the reaction Zr(C2H4)CpCl2* → ZrCpCl2* + C2H4* on Al-terminated D023-ZrAl3(110) was studied in rev-vdW-DF2, where its breaking Zr-C bond distance at the TS equals 3.28 angstrom, its ν‡ (magnitude of the imaginary frequency, fixed slab) equals 60 cm-1, its net Bader charge of the adsorbate at the transition state equals -1.74 e and its ZPE(TS) − ZPE(reactant state) equals 0.00 eV.
Within rev-vdW-DF2, the reaction ZrCp2Cl2* + H* → ZrCpCl2* + CpH* on Si-terminated ZrSi2(021) (axes c < a < b) (remark: the barrier may be far too high, as the path may not begin at the reactant's lowest pose; DFT didn't follow the whole path) is found to have a breaking Zr-C bond distance at the TS of 2.62 angstrom, a transition-state C–H distance for the bond being formed of 1.64 angstrom, a ν‡ (magnitude of the imaginary frequency, fixed slab) of 658 cm-1, a net Bader charge of the adsorbate at the transition state of -0.51 e and a ZPE(TS) − ZPE(reactant state) of -0.10 eV.